Formula & Symmetry & Case & Functional & Remark & Result \\
\hline
MoO2V & P-3m1, no. 164 & (10-10) slab, film thickness 9.5 Å & PBE & doubtful: the cells may differ in a second way, such as a distortion that only some of them made, so their differences needn't come from the stated change & surface energy -1.01 J/m2 \\
S3TeTi2 & P3m1, no. 156 & - & LDA (VWN) & - & density of states N(E) averaged over approximately EF ± 0.4 eV 0.664 states/eV per atom \\
BiS3Sb & Cm, no. 8 & Cd atom occupying a Bi lattice site (Cd_Bi) (3-fold site), 1 out of 6 & HSE03 & - & theoretical highest occupied to lowest unoccupied eigenvalue gap 0.192 eV; maximum spin magnetic moment on a single atom 0.138 μ_B \\
In5P3Sb2 & I-4m2 & - & PBEsol & - & E_form -0.11 eV per atom \\